Compound & Space group & Method & Bulk modulus [GPa] \\
\hline
Mn$_6$O$_8$Sn & Fm$\bar{3}$m, No. 225 & r2SCAN meta-GGA & 140 \\
ErMoO4Cl & C2/m & r²SCAN+rVV10 & 86 \\